Q: What does PBEsol on r2SCAN geometries give for V on Ta's site in amorphous TaC (mean over sites) (remark: not checked against measurements; a learned potential made the glass; some hops differ from the host atom's; sites were chosen for an easy hop of the host's atom)?
A: The binding energy to a neighbouring Ta vacancy (positive if they attract) is -0.16 eV and the activation energy of the vacancy hop relative to Ta's own (barrier difference less binding) is -0.10 eV.

Q: What does DFT-r2SCAN give for Zr substituting for Ta in amorphous TaB₂ (mean over sites) (remark: not checked against measurements; a learned potential made the glass; sites were chosen for an easy hop of the host's atom)?
A: The binding energy to a neighbouring Ta vacancy (positive if they attract) is 0.21 eV, the barrier to hop into a neighbouring Ta vacancy is 1.75 eV and the activation energy of the vacancy hop relative to Ta's own (barrier difference less binding) is -0.35 eV.

Task: estimate the RPBE on r2SCAN geometries result for W substituting for Ta in amorphous Ta₃₉Al₁₄N₄₇ (mean over sites) (remark: not checked against measurements; a learned potential made the glass; sites were chosen for an easy hop of the host's atom).
Answer: binding energy to a neighbouring Ta vacancy (positive if they attract) -0.09 eV, barrier to hop into a neighbouring Ta vacancy 1.43 eV and activation energy of the vacancy hop relative to Ta's own (barrier difference less binding) 0.08 eV

Q: What does PBEsol on r2SCAN geometries give for Zn substituting for Ta in amorphous Ni₅₀Ta₅₀ (mean over sites) (remark: not checked against measurements; a learned potential made the glass; only 2 sites gave a value; sites were chosen for an easy hop of the host's atom)?
A: The binding energy to a neighbouring Ta vacancy (positive if they attract) is -0.09 eV and the barrier to hop into a neighbouring Ta vacancy is 0.22 eV.

Q: What does PBEsol on r2SCAN geometries give for Zn substituting for Ta in amorphous TaN (mean over sites) (remark: not checked against measurements; a learned potential made the glass; only 1 site gave a value; sites were chosen for an easy hop of the host's atom)?
A: The binding energy to a neighbouring Ta vacancy (positive if they attract) is 0.47 eV.

Task: estimate the DFT-r2SCAN result for Y on Ta's site in amorphous TaB2 (mean over sites) (remark: not checked against measurements; a learned potential made the glass; sites were chosen for an easy hop of the host's atom).
Answer: binding energy to a neighbouring Ta vacancy (positive if they attract) 0.34 eV, barrier to hop into a neighbouring Ta vacancy 1.28 eV and activation energy of the vacancy hop relative to Ta's own (barrier difference less binding) -0.96 eV

Task: estimate the DFT-r2SCAN result for Y on Ta's site in amorphous Ta50Si20N30 (mean over sites) (remark: not checked against measurements; a learned potential made the glass; sites were chosen for an easy hop of the host's atom).
Answer: binding energy to a neighbouring Ta vacancy (positive if they attract) 0.80 eV, barrier to hop into a neighbouring Ta vacancy 0.66 eV and activation energy of the vacancy hop relative to Ta's own (barrier difference less binding) -1.94 eV

Task: estimate the PBEsol on r2SCAN geometries result for Sn on Ta's site in amorphous Ta4N (mean over sites) (remark: not checked against measurements; a learned potential made the glass; some hops don't start from their lowest state; some hops differ from the host atom's; only 2 sites gave a value; sites were chosen for an easy hop of the host's atom).
Answer: binding energy to a neighbouring Ta vacancy (positive if they attract) 0.27 eV